formula; case; method; remark; result
H:Si(100)-2×1 with both atoms of every dimer singly terminated; reaction Si-H* + Si(NMe2)4 → Si-Si(NMe2)3* + HNMe2 (ligand exchange on a hydrogen-ended surface), 1.18 nm² supercell; r2SCAN+rVV10; "its k-points omit Γ, so the gap may be too wide; the saddle covers only part of the step"; calculated HOMO–LUMO gap of the thin slab at the TS (including surface states) 1.58 eV
α-cristobalite SiO2(101) with a single-silanol density of 4.9 nm⁻²; "reaction Zr-O-H* + SiMe3(NMe2) → Zr-O-SiMe3* + HNMe2 (next cycle's ligand exchange; following O-H* + ZrCl4 → O-ZrCl3* + HCl and then O-ZrCl3* + H2O → O-ZrCl2(OH)* + HCl and then O-ZrCl2(OH)* + H2O → O-ZrCl(OH)2* + HCl and then O-ZrCl(OH)2* + H2O → O-Zr(OH)3* + HCl; the grafted Zr is bonded to one O and one OH of the surface), 1.63 nm² supercell"; HSE06-D3(BJ)//r2SCAN+rVV10; -; "calculated thin-slab band gap with surface states for the starting surface 7.47 eV; slab HOMO energy vs. vacuum before reaction -8.60 eV; position of the initial slab's lowest empty electronic state relative to E_vac -1.13 eV; calculated E_gap (thin slab, incl. surface states, after reaction, any gas product removed) 6.53 eV; slab HOMO energy vs. vacuum after reaction (any gas-phase product removed) -7.70 eV; position of the reacted slab's lowest empty electronic state relative to E_vac after release of any product gas -1.17 eV"
amorphous Si3N4 surface with 4.3 F/nm² and 4.3 NH/nm²; etch step (*N)3SiF + Cl(g) → (*N)2SiClF + *N• (Cl• breaking the Si-N back bond, from the Si side), reacting Si (initial bonds F 1.58, N 1.73, N 1.77, N 1.80 Å, 1.80 Å bond broken), 1.16 nm² cell area; HSE06-D3(BJ)//r2SCAN+rVV10; "one patch of a glass that a learned potential made; one site of one small amorphous model; the surface is metastable, as it has a lower form"; "calculated electronic band gap of the thin slab prior to the step, with surface states included 4.97 eV; slab HOMO energy vs. vacuum before the reaction step -6.93 eV; lowest unoccupied orbital energy of the initial slab on the absolute vacuum scale -1.96 eV; calculated HOMO–LUMO gap of the thin slab at the transition state, including surface states 1.08 eV"